* ordered CsMgZn3As2.5P0.5 (Fmm2): r²SCAN0 (remark: doubtful: it includes the strain energy of another functional's geometry) mixing energy relative to CsMgZn3As3 and CsMgZn3P3 in the Pmm2 structure -0.026 meV per atom